DFT results

crystal; space group; method; result
HfTi3CN3; No. 221; DFT-LDA; lowest optical phonon at the zone centre (negative if imaginary) 206.8 cm⁻¹
HfTe; No. 109; rev-vdW-DF2; lowest optical phonon at the zone centre (negative if imaginary) 92.35 cm⁻¹
PtSeBr2; P21/m; r2SCAN+rVV10; lowest optical phonon at the zone centre (negative if imaginary) 45.81 cm⁻¹
Cs2PtCl2Br2; No. 25; r2SCAN meta-GGA; "lowest optical phonon at the zone centre (negative if imaginary) 51.12 cm⁻¹; mean electronic relative permittivity 2.654; long-wavelength refractive index (mean over directions) 1.629"